Calculated properties

r²SCAN predicts that the intermetallic ScNiCu (031) surface in Imma (no spin) has a WF of 3.59 eV.
r²SCAN gives the δ′-Al3Li (221) surface a WF of 3.99 eV.
PBEsol gives a (101)-oriented surface of zirconium platinum silicide ZrPtSi in Pnma a WF of 3.71 eV.
r²SCAN gives the intermetallic ErPd3Zn2 (11-20) surface in P6_3/mmc a WF of 4.16 eV.
r²SCAN gives the intermetallic SrMg4Sn2 (221) surface in P4_2/mnm a WF of 3.69 eV.
r²SCAN predicts that the (021) surface of Ca2Pd2Sb in C2/c has a WF of 3.39 eV.
PBEsol predicts that a (130)-oriented surface of scandium telluride Sc3Te in Cmcm has a WF of 3.34 eV.
r2SCAN+rVV10 gives the perovskite-type Rh3CeB (110) surface a WF of 3.69 eV.